| formula | space group | case | method | remark | result |
|---|---|---|---|---|---|
| Zr4InGeN2 | No. 187 | neutral nitrogen interstitial, 32-atom cell, chemical potentials of the pure elements | vdW-DF-cx | doubtful: it includes the strain energy of another functional's geometry | E_f -0.34 eV |
| Sc4Al2As5Se | No. 1 | - | MACE-MPA-0 (machine-learned potential) | - | V/N 20.2 A^3/atom |
| MnRu7Si4 | No. 9 | pair in the far arrangement | optB88-vdW | - | DOS within ~0.4 eV of EF 0.790 states/eV per atom; spin polarization near EF -2.40 %; total spin moment per cell 4.939 μ_B; maximum spin magnetic moment on a single atom 2.364 μ_B |
| SrPd3P | No. 12 | cadmium dopant on a palladium site (12-fold site), 1 in every 18 substituted | MACE-MPA-0 (machine-learned potential) | - | ΔE_sub 0.91 eV |
| ScMo2Al4 | No. 139 | - | HSE06 hybrid DFT | - | stiffness matrix element C33 350.2 GPa; stiffness matrix element C44 80.16 GPa; Hill-averaged Poisson ratio 0.231; polycrystalline longitudinal sound velocity 7.466 km/s; isotropic aggregate VS 4.419 km/s; elastic-constant Debye temperature TD 573.9 K |
| CaBiO2I | No. 63 | - | r2SCAN+rVV10 | - | ΔEf -2.12 eV per atom |
| CrCoGe | No. 63 | - | N12 | - | total magnetic moment per atom 0.81 μB/atom |
| Fe9CoPt2 | P4/mmm | Al substituting for Fe (site 1 of 4), 1 in 18 | PET-OMat-S (machine-learned potential) | - | ΔE_sub -1.15 eV |
| Al3BN2P2(11-20) surface | No. 156 | film 8.2 angstroms in thickness | SCAN+rVV10 | - | electron affinity χ 3.60 eV |
| Zr5Zn4Ga | No. 123 | - | PET-MAD-S 1.6 (machine-learned potential) | - | ΔEf -0.38 eV per atom |
| HfNbSeSTe2 | P1 | - | rVV10 | - | enthalpy of mixing ΔH_mix from the Cm end members HfNbSe2Te2 and HfNbS2Te2 1.523 meV/atom |
| Hf3S2Se3Te | Cm | neutral Te-on-S antisite (site 2 of 2), 27-atom cell | r2SCAN+D3(BJ) | - | average outward breathing displacement of the defect's nearest neighbours 0.062 Å; largest displacement of a host atom 0.064 Å |
| GeSi3C3Sn | No. 5 | boron dopant on a carbon site (site 4 of 4), 1 in every 12 substituted | HSE06 hybrid DFT | - | ΔE_sub 0.44 eV |
| FeCoNi3 | No. 63 | - | HSE06 hybrid DFT | - | total magnetic moment per atom 1.42 μB/atom |
| TiCrMnAl | F-43m | (110) surface, 4.2 Å film | DFT (PBEsol) | - | workfunction 4.39 eV |
| Hf4MoGe3(101) surface | No. 140 | film 7.0 angstroms in thickness | DFT (PBEsol) | - | workfunction 3.76 eV |